Calculated properties

Compound & Space group & Case & Functional & Remark & Result \\
\hline
Si & Cmcm & - & r2SCAN+SOC & - & density of states within about 0.2 eV of the Fermi energy 0.360 states/eV per atom; avg. Fermi velocity v$_F$ 15.34 10⁵ m/s \\
La-Zn-In compound La$_4$ZnIn & P4/mmm & - & DFT (PBEsol) & without LO-TO splitting & top zone-centre optical mode 126 1/cm \\
ScPt2Ag & P4/mmm & - & PET-OMat-S (machine-learned potential) & - & cell volume per atom 16.7 A^3/atom \\
rhodium scandium sulfide (RhSc$_3$S$_6$) & R$\bar{3}$ & - & PET-OMat-S (machine-learned potential) & - & enthalpy of formation -1.48 eV atom⁻¹ \\
La-Ag-Pt-In compound LaAgPt$_2$In$_2$ & Cccm & - & r2SCAN meta-GGA & - & density 11.21 g/cm^3; average nearest-neighbor distance ⟨d$_{NN}$⟩ 2.850 Å; lattice constant a 5.869 Å; b-axis lattice constant 9.998 Å; c-axis lattice parameter 8.749 Å; average distance from the In site to its 6 nearest neighbors 2.758 Å \\
Sc-Au-Al compound ScAu$_2$Al & Fm$\bar{3}$m & - & PET-OMAD-S (machine-learned potential) & - & cell volume per atom 17.2 A^3/atom \\
Pt2CuGa & P4/mmm & - & HSE12s & without LO-TO splitting & top zone-centre optical mode 213 1/cm \\
silver gold indium antimonide (AgAu$_2$InSb$_2$) & P$\bar{4}$m2 & - & r2SCAN-L & - & cell volume per atom 24.4 A^3/atom \\
Ta-Ti-Co-Al compound TaTiCo$_4$Al$_4$ & Cmmm & - & DFT (PBEsol) & - & enthalpy of formation -0.30 eV atom⁻¹ \\
GaAl$_3$N$_3$P & Cm & under biaxial strain of -1.5% in the (010) plane & PET-MAD-S 1.6 (machine-learned potential) & - & cell volume per atom 12.6 A^3/atom \\
B$_7$N$_5$P$_2$ & I$\bar{4}$m2 & 10 GPa & HSE06 hybrid DFT & - & theoretical electronic band gap 1.45 eV \\
V-Ag-Ga compound VAgGa$_2$ & P4/mmm & - & HSE06 hybrid DFT & - & theoretical electronic band gap 0.00 eV \\